Calculations on a Zn atom (bonded to 4 O; 3.09 Å from the defect) at an O vacancy holding one H (charge +1; as H on metal; the missing O was bonded to 1 In and 2 Zn; nearest metals Zn at 1.5 Å, Zn at 1.6 Å, In at 2.5 Å, Ga at 2.9 Å and Zn at 3.4 Å) in amorphous InGaZnO4 of low density (5.53 g/cm³) with DFT-r2SCAN (remark: not checked against measurements; a learned potential made the glass; without the cell's charged background, about 0.2 eV higher per unit of positive charge; with the core hole its sign may differ) yield an initial-state Zn 1s binding-energy shift (relative to its element's mean in the defect-free film) of -0.03 eV and an initial-state Zn 1s binding-energy shift (relative to the same atom without the defect) of -0.30 eV.